Simulation summary

crystal, space group, method, theoretical E_gap [eV], lab value
zinc-blende GaAs, F-43m, HSE06, 1.45, "band gap 1.42 eV (300 K, bulk)"
K₃Sr₂SbO₆, C2/m, r2SCAN, 2.99, -
K₂MgS₂, Ibam, HSE06, 3.90, -
Si₂Te, Pmmn, HSE06, 0.00, -
RbIn₃O₅, Pnma, HSE06, 3.01, -
Rb₂CdSnTe₄, I4̄2m, r2SCAN, 1.16, -
MgZnS2, Pmn21, r²SCAN+rVV10, 3.27, -
BaB₂S₄, Cc, HSE06, 3.59, -